Simulation summary

HSE06 hybrid DFT run on Fe2NbTi3 (110) surface in P4/mmm, 8.3 Å thick film finished: work function = 4.36 eV
AM05 run on BaGaPt (001) surface in P213, 10.2 Å thick film finished: work function = 2.27 eV
r2SCAN meta-GGA run on RhTi (010) surface in Cmcm, 9.3 Å thick film finished: work function = 4.16 eV
BEEF-vdW run on GeIn4S3 (100) surface in I4/mmm, 8.4 Å thick film finished: work function = 4.37 eV
HSE06 hybrid DFT run on BaGa4Pt2Rh (10-10) surface in R-3m, 4.9 Å thick film finished: work function = 3.98 eV
GGA-PBEsol run on nickel(II) telluride (11-20) surface in R3m, 10.3 Å thick film finished: work function = 4.66 eV
DFT-LDA run on vanadium tetraphosphide (001) surface in C2/c, 10.8 Å thick film finished: work function = 5.22 eV
HSE06 hybrid DFT run on Ni6PtZn2 (100) surface in C2/m, 7.6 Å thick film (remark: doubtful) finished: work function = 4.19 eV
TM run on NNbZr (100) surface in P4/nmm, 8.2 Å thick film finished: work function = 3.29 eV
GGA-PBEsol run on GaLaRh (11-20) surface in P63/mmc, 4.4 Å thick film finished: work function = 3.06 eV
GGA-PBEsol run on AgAlSr2 (010) surface in P21/m, 4.7 Å thick film finished: work function = 2.78 eV
HSE03 run on Al5In (110) surface in P4/mmm, 8.3 Å thick film finished: work function = 4.24 eV